{"compound": "HfVO3", "space_group": "Cmcm", "method": "r²SCAN+U", "net magnetic moment μ [μB per atom]": 0.00}
{"compound": "ordered Hg0.25Cd0.25Zn0.5S", "space_group": "I-42m", "method": "DFT-r2SCAN", "net magnetic moment μ [μB per atom]": 0.00}